Computed values

HfMoO5 (space group Pmc21) / GGA-PBEsol / enthalpy of formation: -2.4 eV atom⁻¹
BiSb₃Se₂S₄ (space group Pm) / rev-vdW-DF2 / enthalpy of formation: -0.4 eV atom⁻¹
ordered In₀.₅Al₀.₅N (space group I4̄2d) / LDA (remark: doubtful: it includes the strain energy of another functional's geometry) / enthalpy of formation: -0.9 eV atom⁻¹
ZrNi₄As₂ (space group P4₂/mnm) / LAK (remark: doubtful: it includes the strain energy of another functional's geometry) / enthalpy of formation: -0.5 eV atom⁻¹
ZrPtS₂Se₂ (space group Pm), 2D slab, 1L / rev-vdW-DF2 / enthalpy of formation: -0.8 eV atom⁻¹
NiRu (space group P4/mmm) / GGA-PBEsol / enthalpy of formation: 0.2 eV atom⁻¹
ordered CdGe₀.₅Si₀.₅O₃ (space group R3) / GGA-PBE / enthalpy of formation: -1.7 eV atom⁻¹
romarchite (SnO) / LDA / enthalpy of formation: -1.4 eV atom⁻¹; vs observed: formation enthalpy = -69.1 kcal/mol, or -1.5 eV/atom (298 K)